Simulation summary

formula, space group, method, lowest zone-centre optic mode frequency (negative when imaginary) [cm⁻¹]
K2LiBi, Cmcm, optPBE-vdW, 46.72